Computed values

P-type carriers in HgAg2GeTe3Se in Cm, no. 8 was studied in HSE06 + spin-orbit coupling, where its Seebeck coefficient at 600 K (doping 1e+18 per cm³) equals 368 μV/K, its Seebeck coefficient at 600 K (doping 1e+19 per cm³) equals 296 μV/K, its Seebeck coefficient at 600 K (doping 1e+20 per cm³) equals 156 μV/K and its Seebeck coefficient at 600 K (doping 1e+21 per cm³) equals 81 μV/K.